Task: estimate the B3LYP-D4/C-PCM result for the third transition state in the aqueous oxidation of the Si-Ge bond of Si(GeH3)(OH)F-GeH3 (a cluster model of SiGe) by HO2⁻ (3 further explicit waters, etchant at 1 mol/L, multistep oxidation; at this point: Ge-O forms, O-O breaks and H transfer).
Answer: Si-Ge distance (bond to the leaving group) 4.083 Å and magnitude of the imaginary frequency 524 cm-1